Calculated properties

Task: estimate the rev-vdW-DF2 result for CdZn3Se2STe (Cm).
Answer: cell volume per atom 25.4 Å^3/atom

Q: What does DFT (PBEsol) give for monoclinic Na2CuGaF6 (C2/m)?
A: The heat of formation is -2.34 eV per atom.

Q: What does r2SCAN+SOC give for In2NAs (P3m1)?
A: The cell volume per atom is 21.4 Å^3/atom.

Q: What does r2SCAN meta-GGA give for orthorhombic TaW3Mo4 (Pmmm)?
A: The heat of formation is -0.08 eV per atom.

Q: What does DFT-LDA give for NbRhNi4 (F-43m)?
A: The average DOS within approximately ±0.4 eV of the Fermi level is 1.144 states/eV per atom.

Task: estimate the DFT-LDA result for monoclinic magnesium cyanamide (C2/m).
Answer: cell volume per atom 10.4 Å^3/atom

Q: What does DFT (PBEsol) give for tetragonal TiRh4Zn2Ga (P4/mmm)?
A: The average DOS within approximately ±0.2 eV of the Fermi level is 0.210 states/eV per atom, the Hill shear modulus is 93.12 GPa, the E_VRH is 244.0 GPa, the C11 is 346.6 GPa, the C12 is 124.1 GPa and the C13 is 171.3 GPa.

Q: What does r2SCAN+D3(BJ) give for trigonal HgSbP (P3m1)?
A: The cell volume per atom is 28.7 Å^3/atom.